First-principles data

Fe2RuNi2Cu (space group C2) (spins parallel) was studied in HSEsol (remark: doubtful: the run may have ended in a false, metastable or unconverged electronic or spin state), where its net magnetic moment equals 1.2 μB/atom. tetragonal MnRu5Si4 (space group P4/mmm) was studied in r²SCAN+rVV10 (remark: not the ground state), where its net magnetic moment equals 0.4 μB/atom. GeV2C2Sn (space group I-4m2) was studied in PBEsol, where its net magnetic moment equals 0.5 μB/atom. cubic AgFe4MnSe8 (space group F-43m) was studied in PBEsol (remark: not the ground state), where its net magnetic moment equals 0.4 μB/atom. Within PBEsol, tetragonal Mn3Pd4In (space group I4/mmm) (at a pressure of 2 GPa) (remark: not the ground state) is found to have a net magnetic moment of 1.6 μB/atom. hexagonal Nb3MnSi2Sn2 (space group P-6m2) (lattice parameters set to Nb3TiSi2Sn2 values) was studied in HSE06, where its net magnetic moment equals 0.4 μB/atom. Within r2SCAN, orthorhombic Co3Fe3Cu2 (space group Cmmm) is found to have a net magnetic moment of 1.8 μB/atom. YMnSb2 (space group P4/nmm) was studied in HSE06, where its net magnetic moment equals 0.1 μB/atom. Within PBEsol, CrRhAs (space group P-62m) (spins 120° order) is found to have a net magnetic moment of 0.0 μB/atom. rhombohedral NpNi2 (space group R-3m) (uniaxial [0001] strain of +1.5%) was studied in r2SCAN, where its net magnetic moment equals 0.0 μB/atom. In experiments on unstrained NpNi2 (Fd-3m), the saturation moment per atom is 0.4 μB. Within PBEsol+SOC, FeSi2 (space group I4/mmm) is found to have a net magnetic moment of 0.2 μB/atom. CuTiO3 (space group P-1) was studied in HSE06, where its net magnetic moment equals 0.0 μB/atom.